First-principles data

* Ba2Ag2SeTeCl2 [P4mm]: MN12-L calculated band-gap energy 1.71 eV
* Ti$_3$Ag [P6$_3$/mmc, no. 194]: PBEsol+DMFT calculated band-gap energy 0.00 eV
* Nb$_2$AuC [R-3m, no. 166], (10-10)-plane biaxial strain: +1%: HSE06 calculated band-gap energy 0.00 eV
* HfTiGe$_2$O$_8$ [Cm, no. 8]: r2SCAN calculated band-gap energy 3.25 eV
* InGaB2As4 [Amm2]: HSE06 calculated band-gap energy 0.68 eV
* ordered NbAs$_{0.5}$P$_{0.5}$ [Cm, no. 8]: PBEsol calculated band-gap energy 0.00 eV
* KIn$_3$F$_4$ [Pm, no. 6]: AM05 calculated band-gap energy 1.58 eV
* ReFePd [P3m1], on the lattice of ReFeNi: HSE06 calculated band-gap energy 0.00 eV
* LaNbSi$_3$ [P6$_3$/mmc, no. 194]: HSE06 calculated band-gap energy 0.00 eV
* Cu$_2$Ga$_2$S$_3$Se [R3m, no. 160]: HISS calculated band-gap energy 0.00 eV; vs measured: CuGaS1.5Se0.5 (alloy, I-42d): optical gap = 2.14 eV (temperature not clearly stated, probably 77 K, absorption)
* SrCaO4 [P2/c]: r2SCAN calculated band-gap energy 3.59 eV
* Sr$_5$EuMg$_2$Ag$_4$ [I4/mmm, no. 139]: rMS-RPBEl calculated band-gap energy 0.00 eV